## MoPd3 (#166)
r²SCAN+rVV10 results
bulk elastic modulus: 218 GPa

## Co2P2O7 (#14)
r²SCAN+U results
bulk elastic modulus: 120 GPa

## Ba4Pd (#10)
r2SCAN results
bulk elastic modulus: 10 GPa

## Tb2Zn2Ga3 (#63)
r2SCAN results
bulk elastic modulus: 83 GPa